Computed values

At the r2SCAN + Boltzmann transport with a constant mean free path level, Y₂Ni₁₂As₇ [P-6] (r²SCAN geometry) (remark: this method missed its lab check; so anisotropic that a polycrystal's value can lie far from the mean) shows an apparent carrier density 1/(e·abs(⟨RH⟩)) at 295 K of 0.840 ×10²² cm⁻³ and a μH(295 K) per nm of mean free path of 2.73 cm2/V·s.

According to optB88-vdW//rev-vdW-DF2, the step in which adsorbed MoCl₅ and adsorbed SiI₃ react to give adsorbed MoCl₄ and adsorbed SiClI₃ on Si-terminated Mo₃Si(110) (remark: the same calculation in rev-vdW-DF2 missed its lab check) has a reaction barrier referenced to the separately adsorbed reactants of 0.73 eV.

At the r2SCAN + T-matrix and Boltzmann transport level, Fe at the In position in ZnInGaO₄ (IGZO) [R3m] (ordered structure, neutral defect, 5 unpaired electrons, defect concentration 1 × 10²⁰ cm⁻³, directionally averaged) (remark: this method missed its lab check; leaves out scattering by the defect's spin or reorientation; the real, disordered material conducts heat much less well) shows a lattice thermal conductivity at 300 K with a boundary scattering length of 20 nm of 5.52 W m⁻¹ K⁻¹, a lattice thermal conductivity at 300 K with a boundary scattering length of 100 nm of 9.82 W m⁻¹ K⁻¹ and a lattice thermal conductivity at 300 K with a boundary scattering length of 1000 nm of 16.6 W m⁻¹ K⁻¹.

According to CCSD(T)//ωB97X-D3(BJ), the gas-phase dissociative electron attachment e⁻ + PF5 → PF4 + F⁻ (remark: not checked against measurements) has a thermodynamic threshold (T = 0 K) of 2.35 eV.